## W (space group Im-3m), Zr on W's site at the 1/2⟨111⟩ 71° mixed dislocation, Burgers vector 1/2⟨111⟩, line along ⟨111⟩, glide plane (110), one defect per 8.2 Å of line
PBEsol results
dNN(Zr) in the bulk: 2.77 Å
Löwdin atomic charge on Zr (bulk): -0.08 e